DFT results

PBEsol predicts that antipolar orthorhombic (Pbca) ZrO2 with Mg on 3.12% of the cation sites and compensating vacancies on 1.56% of the O sites (stress-free, one quasi-random Zr31MgO63 cell) (remark: not checked against measurements) has a shortest edge of the pseudocubic cell of 5.020 Å, a middle edge of the pseudocubic cell of 5.083 Å and a longest edge of the pseudocubic cell of 5.240 Å.
B3LYP-D4/C-PCM with no outer waters gives SO<sub>3</sub>²⁻ in aqueous solution (singlet; ligand, in any protonation state: sulfite) a highest harmonic wavenumber of 902 cm-1.
r2SCAN+rVV10//rev-vdW-DF2 gives H* on Al/Rh-terminated RhAl(110) (remark: the same calculation in rev-vdW-DF2 missed its lab check) a formation energy (against H2(g)) of -0.60 eV.
RPBE-D3//r2SCAN+rVV10 gives SiBr4 adsorbed on bare Si(100), with buckled dimers (p(2×2)) (coverage 0.85 per nm², reacted: split into SiBr3 (on Si) and Br (on Si), 1 Br-Si bond opened) (remark: the same calculation in r2SCAN+rVV10 missed its lab check; other products may be lower) a reactive adsorption energy from the gas (negative if exothermic) of -2.66 eV.